{"compound": "Ru", "space_group": "P63/mmc", "system": "Pd on Ru's site at the prismatic ⟨a⟩ edge dislocation, Burgers vector 1/3⟨11-20⟩, line along [0001], glide plane (1-100), one defect per 8.5 Å of line", "method": "DFT (PBEsol)", "distance between Pd and its closest neighboring atom at the core [angstrom]": 2.62, "Löwdin atomic charge of Pd at the dislocation core [e]": 0.21, "core-centre distance of the minimum-energy site [angstrom]": 1.6, "ΔV/V (Voronoi) of its most favorable site in the clean core [%]": 21.2}
{"compound": "W", "space_group": "Im-3m", "system": "Pd on W's site at the 1/2⟨111⟩ 71° mixed dislocation, Burgers vector 1/2⟨111⟩, line along ⟨111⟩, glide plane (110), one defect per 8.2 Å of line", "method": "DFT (PBEsol)", "distance between Pd and its closest neighboring atom at the core [angstrom]": 2.51, "Löwdin atomic charge of Pd at the dislocation core [e]": 0.34, "core-centre distance of the minimum-energy site [angstrom]": 1.3, "ΔV/V (Voronoi) of its most favorable site in the clean core [%]": -3.1}